Simulation summary

With PBE+D3(BJ), we obtain for an ultrathin sheet of titanium trisulphide (P2_1/m) (thickness of 2 layers) an electron affinity (EA) of 5.11 eV.